Calculations on monoclinic Rh-Ni-Cu compound RhNi₂Cu₅ (space group No. 12) with SCAN (remark: doubtful: it includes the strain energy of another functional's geometry) yield a heat of formation of 0.07 eV/atom.
With SevenNet-l3i5 (machine-learned potential), we obtain for HgZn5Se4Te2 (space group P31m) (remark: without LO-TO splitting) a highest phonon wavenumber at q = 0 (without LO–TO splitting) of 199 cm^-1.
Calculations on rhombohedral scandium titanium phosphide (ScTiP₂) (space group No. 166) with N12 yield a heat of formation of -1.33 eV/atom.
With r2SCAN, we obtain for tetragonal La-Ir-Cu-Ga compound La₂Ir₃CuGa₄ (space group No. 115) an atomic volume of 18.8 Å^3/atom.